Formula & System & Functional & Remark & C_Q(¹⁷O) [MHz] \\
\hline
a-InGaZnO$_{4}$ & O atom (bonded to 1 Ga and 3 Zn; 2.66 Å from the defect) at an O vacancy (charge 0; the missing O was bonded to 2 In and 2 Zn; nearest metals In at 1.4 Å, Zn at 1.8 Å, In at 2.4 Å, Zn at 2.8 Å and In at 3.8 Å) & HSE06 on r2SCAN geometries & such values missed their lab check; a learned potential made the glass & -2.83 \\